First-principles data

crystal & system & theory & remark & result \\
\hline
SiH$_3$Cl* dissociation into SiH$_2$Cl* and H* on Si-terminated TaSi$_2$(10$\bar{1}$2) with 6.5 preadsorbed I atoms per nm² & 1.53 nm² cell & harmonic transition-state theory on optB88-vdW//rev-vdW-DF2 & the same calculation in rev-vdW-DF2 missed its lab check on clean surfaces' barriers; the barrier may be far too high, as the path may not begin at the reactant's lowest pose; the surface itself rearranges; the layer rearranges into a higher form than its reference, and a lower one may exist; the search may have missed a lower arrangement of the layer; getting through the layer probably has a higher barrier & base-10 logarithm of the reaction probability per incident gas molecule at 300 °C, if not blocked by the layer -12.0 \\
reaction Cu(dmap)2* → Cu(dmap)* + dmap* on Al-terminated θ-CuAl2(001) precovered with 21.9 Cu per nm² & 1.83 nm² cell, dmap: 1-dimethylamino-2-propoxide & harmonic transition-state theory on optB88-vdW//rev-vdW-DF2 & the same calculation in rev-vdW-DF2 missed its lab check on clean surfaces' barriers; the layer has a lower arrangement that the search missed; the saddle has no imaginary mode on a rigid slab; the layer rearranges into a lower form than its reference; the layer is metastable; may be too fast, as any rise to the separated fragments isn't counted & log₁₀ of the surface reaction probability per collision from the gas phase at 300 °C 0.0 \\
elementary step RhF$_6$* → RhF$_5$* + F* on Si-covered Rh(111) with 9.9 preadsorbed Si atoms per nm² & 1.01 nm² cell & harmonic transition-state theory on rev-vdW-DF2 & this method missed its lab check on clean surfaces' barriers; may be too fast, as any rise to the separated fragments isn't counted; further bonds break past the saddle & log₁₀ of the surface reaction probability per collision from the gas phase at 300 °C 0.0 \\
HCOOH* dissociation to CHOH* + O* on (CH$_3$)$_3$CN/Mo(110) with 1.7 (CH$_3$)$_3$CN species/nm² & 1.75 nm² cell & harmonic transition-state theory on RPBE//rev-vdW-DF2 & any barrier to entering the layer is left out & base-10 logarithm of the reaction probability per incident gas molecule at 300 °C, if not blocked by the layer -2.6 \\
the reaction CH3CH(CH3)OH* → CH3CH(CH2)OH* + H* on Ir(111) precovered with 1.9 (MeCp) per nm² & 1.61 nm² cell & harmonic transition-state theory on optB88-vdW//rev-vdW-DF2 & the same calculation in rev-vdW-DF2 missed its lab check on clean surfaces' barriers; any barrier to entering the layer is left out; may be too fast, as any rise to the separated fragments isn't counted & base-10 logarithm of the reaction probability per incident gas molecule at 300 °C, if not blocked by the layer -4.9 \\
Si$_3$H$_8$* → SiH$_3$SiH$_2$* + SiH$_3$* on tetragonal MoSi$_2$(112) (Si-terminated) with 8.1 Cl/nm² preadsorbed & 1.24 nm² cell & harmonic transition-state theory on optB88-vdW//rev-vdW-DF2 & the same calculation in rev-vdW-DF2 missed its lab check on clean surfaces' barriers; the layer has a lower arrangement that the search missed; the surface itself rearranges; the layer rearranges into a higher form than its reference, and a lower one may exist; may include a further rebuilding of the surface; DFT didn't follow the whole path & base-10 logarithm of the reaction probability per incident gas molecule at 300 °C, if not blocked by the layer -27.2 \\
Ni(iPr-amd)2* → Ni(CH$_3$CH(CH$_2$)NC(CH$_3$)NCH(CH$_3$)CH$_3$)(iPr-amd)* + H* on Al/Ni-terminated NiAl(110) precovered with 3.0 C$_2$H$_5$ per nm² & 1.64 nm² cell, iPr-amd: N,N'-diisopropylacetamidinate & harmonic transition-state theory on r2SCAN+rVV10//rev-vdW-DF2 & the same calculation in rev-vdW-DF2 missed its lab check on clean surfaces' barriers; the surface itself rearranges; any barrier to entering the layer is left out; may be too fast, as any rise to the separated fragments isn't counted & base-10 logarithm of the reaction probability per incident gas molecule at 300 °C, if not blocked by the layer -10.8 \\
reaction Si2H6* → 2 SiH3* on Ni/Si-terminated NiSi(111) precovered with 1.9 Me-amd per nm² & 1.54 nm² cell, Me-amd: N,N'-dimethylacetamidinate & harmonic transition-state theory on rev-vdW-DF2 & this method missed its lab check on clean surfaces' barriers; the search may have missed a lower arrangement of the layer; the barrier may be far too high, as the top wasn't joined to the reactant; getting through the layer probably has a higher barrier; no saddle, as the path falls straight to the products & base-10 logarithm of the reaction probability per incident gas molecule at 300 °C, if not blocked by the layer -4.2 \\
elementary step SiH(CH$_3$)$_3$* → Si(CH$_3$)$_3$* + H* on O-covered Ru(0001) with 9.8 preadsorbed O atoms per nm² & 1.02 nm² cell & harmonic transition-state theory on rev-vdW-DF2 & this method missed its lab check on clean surfaces' barriers; any barrier to entering the layer is left out; may be too fast, as any rise to the separated fragments isn't counted & base-10 logarithm of the reaction probability per incident gas molecule at 300 °C, if not blocked by the layer 0.0 \\
W(CH$_3$)$_6$* → W(CH$_2$)(CH$_3$)$_5$* + H* on Si-terminated tetragonal WSi$_2$(112) with 14.5 preadsorbed Si atoms/nm² & 1.24 nm² cell & harmonic transition-state theory on r2SCAN+rVV10//rev-vdW-DF2 & the same calculation in rev-vdW-DF2 missed its lab check on clean surfaces' barriers; the search may have missed a lower arrangement of the layer; a lower path, on which other bonds change too, may exist; the barrier may be too low, as DFT didn't follow the whole path; may be too fast, as any rise to the separated fragments isn't counted & log₁₀ of the surface reaction probability per collision from the gas phase at 300 °C -14.4 \\
splitting of Si$_3$H$_8$* into SiH$_3$SiH$_2$* and SiH$_3$* on the silicon-terminated (10$\bar{1}$2) face of NbSi$_2$ already carrying 6.5 adsorbed bromine atoms per square nanometer & 1.53 nm² cell & harmonic transition-state theory on r2SCAN+rVV10//rev-vdW-DF2 & the same calculation in rev-vdW-DF2 missed its lab check on clean surfaces' barriers; the surface itself rearranges; the layer rearranges into a higher form than its reference, and a lower one may exist; only an estimate, as no saddle converged & base-10 logarithm of the reaction probability per incident gas molecule at 300 °C, if not blocked by the layer -24.2 \\
adsorbed RuH$_2$(PF$_3$)$_4$ splitting into adsorbed RuH$_2$(PF$_3$)$_3$ and adsorbed PF$_3$ on the Al-terminated (100) facet of RuAl, precovered with 4.3 C$_2$H$_5$ nm⁻² & 1.61 nm² cell & harmonic transition-state theory on r2SCAN+rVV10//rev-vdW-DF2 & the same calculation in rev-vdW-DF2 missed its lab check on clean surfaces' barriers; the barrier may be too high, as the path starts above the reactants' lowest state; may be too fast, as any rise to the separated fragments isn't counted & base-10 logarithm of the reaction probability per incident gas molecule at 300 °C, if not blocked by the layer -13.4 \\